Calculated properties

- Sr3Sc2TeO9 (#164): DFT (r2SCAN) average volume of strontium atoms by Bader partitioning 16.7 Å³, average volume of scandium atoms by Bader partitioning 8.0 Å³, average volume of tellurium atoms by Bader partitioning 8.0 Å³, average volume of oxygen atoms by Bader partitioning 13.8 Å³
- silver aluminum molybdenum oxide (AgAlMo2O8) (#15): DFT (r2SCAN) B/G 1.92, longitudinal wave velocity 4.29 km s⁻¹, sound velocity vT (shear mode) 2.38 km s⁻¹, average elastic wave velocity vm 2.65 km s⁻¹, Debye temp. 326 K, minimal lattice thermal conductivity (k_min) 0.86 W m-1 K-1
- calcium bismuth fluoride (CaBi2F8) (#139): r2SCAN shifted to the HSE06 gap with spin–orbit coupling refractive index perpendicular to the c axis at 589 nm 1.74, c-axis refractive index at 589 nm 1.71
- La5As4S (#71): r2SCAN+rVV10 reflectivity at 450 nm 30 %, reflectivity at 550 nm 31 %, reflectivity at 633 nm 33 %, reflectivity at 650 nm 33 %